Simulation summary

| Crystal | Symmetry | Case | Functional | Remark | Result |
|---|---|---|---|---|---|
| organosilicate glass (SiCOH) with 25% of the bridging O atoms replaced by CH2 (Si32C16O48H32 supercell) | - | reaction Si-C + NH3 → Si-NH2 + H-C of one molecule with one Si-C bond, for one representative 1.87 Å Si–C bond, attacked Si coordinated by 2 O and 2 C, leaving C by 2 H and 2 Si, at 108°, 108° and 120° to the breaking bond | r2SCAN+rVV10 | barely checked against measurements; the glass is a bond-switching model; probably about 0.2 eV too low, to judge by coupled cluster on molecules | transition-state energy relative to the gas-phase molecule and pristine glass 2.33 eV; ΔE‡ relative to the molecule's lowest minimum beside the bond 2.60 eV |
| 6-cation-layer α-Al2O3(11-20) slab (corundum, R-3c) in vacuum | - | hkl in the 4.8 × 4.8 × 13.0 Å cell setting, 2 HF/36 Å² adsorbed on each face | one-shot HSE06 on r2SCAN+rVV10 orbitals and geometries | not checked against measurements; sensitive to the arrangement of H; the k-mesh can miss a band edge | electron affinity measured from the bulk EC to the mean of the two surface vacuum levels 0.74 eV |
| ferroelectric Pca2_1 HfO2(001) film sandwiched between Al(111) electrodes under short-circuit conditions | - | monodomain ferroelectric 8 cation layers thick, fcc Al strained to be commensurate with it, sharp interfaces, zero of polarization at cubic fluorite | LDA on r2SCAN+rVV10 geometries | not checked against measurements; the electrode is strained by up to 7.3% | out-of-plane electric field Ez inside the film (negative if antiparallel to P) 0.4 MV/cm |
| Gd on the Ga site at the 180° domain boundary on the (10-10) plane in wurtzite GaN | - | zigzag-type IDB*, defect charge state 0, defect coverage of one per 99 Å² of wall | LDA on r2SCAN+rVV10 geometries | not checked against measurements | binding energy of the defect to the domain wall, positive for attraction 0.139 eV; magnitude of the defect energy difference between the two domains 0.000 eV |
| gaseous NbH4 | - | name: niobium tetrahydride | binary-encounter-Bethe (BEB) theory on Hartree-Fock orbitals with an ωB97M-V threshold | not checked against measurements; Hartree-Fock's electronic state may differ from DFT's | rate coefficient for ionization by electron impact (Maxwell–Boltzmann distribution, k_BT_e = 2 eV) 2.5e-16 m³/s; rate coefficient for ionization by electron impact (Maxwell–Boltzmann distribution, k_BT_e = 3 eV) 2e-15 m³/s; rate coefficient for ionization by electron impact (Maxwell–Boltzmann distribution, k_BT_e = 5 eV) 1.2e-14 m³/s; rate coefficient for ionization by electron impact (Maxwell–Boltzmann distribution, k_BT_e = 10 eV) 5.7e-14 m³/s |
| m-phase Hf0.5Zr0.5O2 (P21/c) containing yttrium at 6.25% and tantalum at 6.25% of all cations | - | epitaxially strained to the (001) plane of the polar phase at +2% biaxial strain, in its own lowest-energy orientation, single Hf14Zr14Y2Ta2O64 SQS | HSE06 on r2SCAN+rVV10 geometries | not checked against measurements | calculated Eg (counting any defect levels) 5.13 eV |
| clean Ru(0001) | - | full inhibitor layer of benzotriazole (bound by benzotriazole → C6H5N3*), 1.9 molecules per nm² in a 1.57 nm² surface cell | r2SCAN+rVV10 | - | diameter of the largest hole left once the weakest-bound molecule is removed 5.8 Å; fraction of the surface shadowed by the molecules' van der Waals spheres 0.80; largest opening diameter 3.4 Å; mean molecular height above the surface, measured to the topmost atom 3.2 Å |
| amorphous SiO2 film surface with an areal OH density of 4.1/nm² | - | reaction [C2H3O2]* + Ru(dmbd)(CO)3 → [C2H3O2]Ru(dmbd)(CO)2* + CO (Ru(dmbd)(CO)3 = tricarbonyl(2,3-dimethylbutadiene)ruthenium) at a full inhibitor layer of acetic acid (bound by AcOH + OH* → C2H3O2* + H2O; 3.4 per nm²), less one molecule per cell,, A = 1.45 nm² per cell | HSE06-D3(BJ)//r2SCAN+rVV10 | not checked against measurements; an unconfirmed saddle; one patch of a glass that a learned potential made; the slab has a lower form | energy of the transition state with respect to the separated reactants 1.14 eV; activation energy from the adsorbed state 1.90 eV |
| SiC | P63mc | one Sb atom replacing Si at a (6,2) stacking fault (double Shockley type) on the (0001) plane, 4H, Zhdanov sequence towards the Si face, q = +1 | PBEsol on rescaled r2SCAN geometries (VASP) | not checked against measurements; uncertain by about 0.01 eV from the potential step across the fault | segregation energy (on the site nearest the fault plane, negative if bound, from the bulk's hexagonal site, from the side of the polar fault on which the guest's energy is lower) 0.115 eV; segregation energy (on the lowest site near the fault, negative if bound, from the bulk's hexagonal site, from the side of the polar fault on which the guest's energy is lower) 0.050 eV |
| amorphous In-Ga-Zn oxide (In:Ga:Zn = 4:1:1) | - | O atom (neighbours Ga at 1.85 Å (which has 4 O), In at 2.16 Å (6 O), In at 2.16 Å (5 O); 2.09 Å from the defect) at an O vacancy (charge +2; the missing O was bonded to 2 In and 1 Ga; nearest metals In at 2.1 Å, In at 2.2 Å, Ga at 2.2 Å, In at 3.2 Å and In at 3.9 Å) | LAK with a full core hole on r2SCAN geometries | such values missed their lab check; a learned potential made the glass | change in oxygen K-edge X-ray absorption onset energy from that of the same atom without the defect -0.24 eV; O K-edge XANES centroid shift (same atom, with defect minus without) -0.20 eV |
| the aqueous cleavage of the Si-O bond of Si(OH)3-OTi(OH)3 (a cluster model of a silicate of Ti) by OH⁻ | - | 3 further explicit waters, etchant at 1 mol/L, associative path | PBE0-D3(BJ)/SMD//B3LYP-D4 | this method missed its lab check; the metal has fewer neighbors than in many solids, so may react far more easily than its film; the metal may hold too few waters; forms with a further bridge, which can be much lower, were left out | largest free energy barrier at 25 °C measured from the reactants or any preceding minimum 79.1 kJ/mol; base-10 logarithm of the per-bond Eyring rate in s⁻¹ at 25 °C and an etchant concentration of 1 mol L⁻¹ -1.1 |
| adsorbed NH2 on Mo(110) with preadsorbed O at 8.0 atoms/nm² | - | in-plane cell area 1.12 nm² | rev-vdW-DF2 | - | net atoms-in-molecules (AIM) charge of the adsorbate -0.43 e; work function shift upon adsorption -0.29 eV; highest-frequency harmonic mode of the adsorbate 3381 cm^-1 |
| one Al atom on substrate-free monolayer 1H-MoSe2 with a Mo-centred vacancy including three of its first-shell Se atoms (cut from the top face) | - | at the site where it settles coming from above | r2SCAN+rVV10 | this method missed its lab check | out-of-plane position relative to the sheet center plane -0.07 Å |
| amorphous InGaO_x (In/Ga = 1/1) | - | In atom (with a share of the trapped electrons; neighbours O at 2.14, 2.17, 2.20 and 2.32 Å; nearest metal In at 3.04 Å; 5.16 Å from the defect) at interstitial H (charge -1; as a hydroxyl; nearest metals In at 2.4 Å, Ga at 2.5 Å, In at 2.5 Å, In at 2.7 Å and Ga at 3.0 Å) | LAK ΔSCF on r2SCAN geometries | not checked against measurements; a learned potential made the glass; metals trap two of the electrons, and in HSE06 such forms are almost never as stable as charge +1; includes a lasting rearrangement of the glass; without the cell's charged background, about 0.2 eV higher per unit of positive charge | indium 3d core-level binding energy minus its mean value in the film without defects -0.59 eV |
| gaseous HfCl3(SMe) | - | name: trichloro(methanethiolato)hafnium | ωB97M-V//ωB97X-D3(BJ) | - | S 3p contribution to the orbital from which the electron is removed in vertical ionisation 79 %; Hf 5d contribution to the orbital from which the electron is removed in vertical ionisation 7 %; Cl 3p contribution to the orbital from which the electron is removed in vertical ionisation 6 %; H 1s contribution to the orbital from which the electron is removed in vertical ionisation 5 %; r_rms (ionized orbital, vertical ionization) 1.6 Å |
| amorphous mixed oxide of indium, gallium and zinc in the atomic proportions 5:1:6 | - | In atom (neighbours O at 2.06, 2.12, 2.15, 2.17, 2.17 and 2.27 Å; nearest metal In at 3.11 Å; 3.91 Å from the defect) at an O vacancy (charge +1; the missing O was bonded to 1 In and 3 Zn; nearest metals Zn at 1.8 Å, In at 2.0 Å, Zn at 2.5 Å, Zn at 2.8 Å and Zn at 3.7 Å) | LAK on r2SCAN geometries | not checked against measurements; a learned potential made the glass; it may ionize in a larger cell; the isotropic part lacks core polarization; this form is never the stable one in HSE06 | isotropic ¹¹⁵In HFCC 31.1 MHz; A_min(¹¹⁵In) (hyperfine principal value of smallest magnitude) 29.2 MHz; A_mid(¹¹⁵In) (hyperfine principal value of intermediate magnitude) 29.7 MHz; largest-magnitude eigenvalue of the In-115 hyperfine matrix 34.5 MHz |